We ran r2SCAN on an In atom (bonded to 5 O; 3.69 Å from the defect) at an O vacancy (charge +2; the missing O was bonded to 1 In and 2 Ga; nearest metals Ga at 1.9 Å, Ga at 2.2 Å, In at 2.7 Å, Ga at 3.2 Å and Zn at 3.5 Å) in amorphous InGaZnO4 of low density (5.24 g/cm³) (remark: not checked against measurements; a learned potential made the glass; without the cell's charged background, about 0.2 eV higher per unit of positive charge; with the core hole its sign may differ) and found that its In 1s binding energy shift in the initial-state approximation, relative to the In mean in the pristine film is 0.03 eV and its initial-state ΔBE(In 1s) vs. the same atom without the defect is 0.04 eV.